compound & system & theory & remark & smallest-magnitude principal component of A(³³S) [MHz] & sulfur-33 hyperfine interaction principal value of second-largest magnitude [MHz] & largest-magnitude principal value of the ³³S hyperfine tensor [MHz] \\
\hline
w-aluminum nitride & V$_{N}$–S$_{N}$ pair, charge +1, spin 1/2, about C1 symmetry, nucleus: S with 4 Al at 2.21 to 2.27 Å, part of the defect, 2.27 Å from the atom with the most spin & hybrid DFT (HSE06) & the isotropic part lacks core polarization & 1.84 & 2.02 & 2.27 \\